DFT-PBEsol gives monoclinic Ca2CuGa in P21/m, monoclinic a ΔHf of -0.27 eV per atom.
r2SCAN+rVV10 gives defect stannite ZnGa2Se4 a ΔHf of -0.75 eV per atom.